When EuAu2P2 (I4/mmm) is calculated with r2SCAN, the energy of formation is -0.51 eV/atom.
We ran r2SCAN on Co₂SrH₆ (P-31m) and found that its energy of formation is -0.27 eV/atom.
We ran r2SCAN+rVV10 on ordered KBa₀.₅Sr₀.₅As (Pmc2₁) and found that its energy of formation is -1.00 eV/atom.
When HfOSe (P4/nmm) is calculated with r2SCAN, the energy of formation is -2.62 eV/atom.